compound & symmetry & case & method & remark & result & expt. \\
\hline
gas-phase reaction SeH(nPr) → SeH2 + propene & - & - & transition-state theory on PBE0-D3(BJ) & not checked against measurements & base-10 logarithm of the high-pressure limiting rate constant (in s⁻¹) at 200 °C -14.8; base-10 logarithm of the high-pressure limiting rate constant (in s⁻¹) at 300 °C -9.7; base-10 logarithm of the high-pressure limiting rate constant (in s⁻¹) at 400 °C -6.2 & - \\
InGaZnO4 (amorphous) & - & O atom (bonded to 1 Ga and 3 Zn; 2.71 Å from the defect) at an O vacancy holding one H (charge +1; as H on metal; the missing O was bonded to 2 In and 2 Zn; nearest metals In at 2.0 Å, Zn at 2.2 Å, Zn at 2.2 Å, In at 2.6 Å and Zn at 3.2 Å) & DFT (r2SCAN) & such values missed their lab check; a learned potential made the glass & oxygen-17 quadrupolar coupling C_Q 2.97 MHz; quadrupole asymmetry parameter η 0.74 & - \\
exchange reaction BF3(g) + AlCl3(g) → BClF2(g) + AlCl2F(g) & - & - & ωB97M-V//ωB97X-D3(BJ) & not checked against measurements & reaction enthalpy ΔH_r (298 K) 40.2 kJ/mol; Gibbs free energy change for the reaction at 100 °C and 1 bar 33.2 kJ/mol; Gibbs free energy change for the reaction at 200 °C and 1 bar 31.2 kJ/mol; Gibbs free energy change for the reaction at 300 °C and 1 bar 29.2 kJ/mol; Gibbs free energy change for the reaction at 400 °C and 1 bar 27.1 kJ/mol & - \\
Sb-substituted SnO2 (P42/mnm, Sn-site dopant fraction x = 4.17%, N_Sb = 1.1×10²¹ cm⁻³) & - & periodic dopants in charge state q = 0, undoped lattice parameters from r2SCAN, w/o SOC & TASK on r2SCAN geometries & not checked against measurements & free electrons per dopant 1 & - \\
the reaction cyclo[CH2CH2CH2CH2CH2CH]* → cyclo[CH2CH2CH2CH2CHCH]* + H* on N/Ti-terminated TiN(100) & - & - & RPBE//rev-vdW-DF2 & not checked against measurements & ΔE_r (each adsorbed species calculated separately) 0.70 eV & - \\
bare copper(111) & - & reaction [C4H9S]* + Ru(EtCp)2 → EtCp* + [C4H9S]Ru(EtCp) (Ru(EtCp)2 = bis(ethylcyclopentadienyl)ruthenium) at a full inhibitor layer of butanethiol (bound by BuSH → C4H9S* + ½ H2; 6.1 per nm²), 1.48 nm² of surface per supercell & rev-vdW-DF2//r2SCAN+rVV10 & not checked against measurements; a surface atom is drawn up, over an unknown barrier; an inhibitor lifts off the surface, over an unknown barrier; includes a rearrangement of the surface; the top may be a constrained point on the way into the layer & E_TS − E(separated reactants) 3.63 eV & - \\
pristine C54-TiSi2(001) & - & reaction Mo(MeCp)(CO)2(NO) → Mo(MeCp)(CO)2* + NO* (Mo(MeCp)(CO)2(NO) = dicarbonyl(methylcyclopentadienyl)(nitrosyl)molybdenum), 1.57 nm² of surface per supercell & r2SCAN+rVV10 & this method missed its lab check on barriers; from a constrained structure, not a true saddle; the slab has a lower form & E_TS − E(separated reactants) -4.29 eV & - \\
zincblende Si0.5Ge0.5 & F-43m & pair made of Ge-site B and a vacancy on the Si sublattice (B_Ge–V_Si), an ordered alloy, charge -1, spin 1, about C3v symmetry, nucleus: Si with 4 Ge at 2.40 to 2.41 Å, 6.2 Å from the atom with the most spin, mean of 6 alike & PBEsol on HSE06 geometries & the ground state is unsure & Voronoi spin population of the atom 0.019 electrons & - \\
c-boron nitride & - & B-site P (P_B), q = +1, S = 1/2, n_def = 1 × 10²⁰ cm⁻³, no scattering by free electrons or holes & PBEsol (partly with r2SCAN force constants) + T-matrix and Boltzmann transport & the same calculation in r2SCAN missed its lab check on dopants that give free carriers; the defect's scattering is probably a little low; leaves out scattering by the defect's spin or reorientation & lattice thermal conductivity κ_L at 200 K 917 W m-1 K-1; lattice thermal conductivity κ_L at 400 K 362 W m-1 K-1; lattice thermal conductivity κ_L at 600 K 282 W m-1 K-1 & - \\
product complex (PC) for the ligand exchange IrF6(g) + Al(C2H5)3(g) → Ir(C2H5)F5(g) + Al(C2H5)2F(g) & - & quartet PES & ωB97X-D3(BJ) & - & total spin population on the atoms of the first reactant 2.03 & - \\
quartz (silica) & P3_221 & Si-site Au (Au_Si), total magnetic moment 1 μB for q = 0 and 0 μB for q = -1 & HSE06 + one-dimensional multiphonon theory & the carrier changes its orbital on the way; from an extrapolated curve; other routes probably dominate; depends on where the coupling is taken; such values missed their lab check badly, and real capture can be far faster & direct NMP hole capture cross section, 300 K, charge state -1 3.1e-16 cm²; direct NMP hole capture cross section, 150 K, charge state -1 2.6e-16 cm²; direct NMP hole capture cross section, 450 K, charge state -1 5.2e-16 cm²; C_p (300 K, direct multiphonon capture, defect charge q = -1 before capture) 1.7e-09 cm³/s; activation energy of the hole capture cross section near 300 K for charge state -1 0.02 eV & - \\
wurtzite GaN doped with 33.3% Sc on the cation sites, with the dopants aligned in continuous columns along the c axis & - & lowest unconstrained ferroelectric switching pathway identified for 48 f.u., Ga32Sc16N48 supercell, zero external stress & r2SCAN+rVV10 & not checked against measurements & ferroelectric switching barrier 92.0 meV per formula unit & - \\
gaseous Si(OH)(OEt)3 & - & name: triethoxy(hydroxy)silane & ωB97M-V without VV10//ωB97X-D3(BJ) & not checked against measurements & rotationally averaged electronic polarisability in the static limit 16.7 Å^3 & - \\
WSi2 (tungsten disilicide) & I4/mmm & (2 1 1) surface plane, outer planes as cut: W/Si/Si/W at depths of 0.0/0.5/0.9/1.4 Å, axes: 3.2 × 3.2 × 7.9 Å & RPBE//rev-vdW-DF2 & not checked against measurements & WF 3.7 eV & WSi2 (I4/mmm): work function = 4.7 eV (approximate mid-value of reported values) \\
polycrystalline bcc Mo interconnect line with a 1 nm nonconducting liner & - & trench twice as deep as wide, 295 K, diffuse walls, grain length a third of the conductor's width & LAK + a Boltzmann-Landauer line model & not checked against measurements; some of the line model's inputs missed their lab checks; the grain boundaries' resistance may not be converged & linear resistance (R per unit length) of the line in a 12 nm wide trench 1770 Ω/μm & - \\
C (carbon) & Fd-3m & C PKA, PKA coordinated by 4 C, 184-atom supercell, 0 K, recoil direction [-1 -0.48 0.9], 16° from the direction to a bonded neighbor, impact parameter 0.4 Å with the C atom 1.5 Å ahead & r2SCAN molecular dynamics & not checked against measurements; run without spin, though a magnetic state lies lower & E_stored (relaxed defects, E_PKA = 56.3 eV) 16.54 eV & - \\